Computed values

- Al4P3As (Pm), +0.75% biaxial strain in the (100) plane: PBEsol energy difference ΔE with respect to the unstrained lattice 1.125 meV atom⁻¹, average of the two in-plane principal stresses (tension taken as positive) 1.190 GPa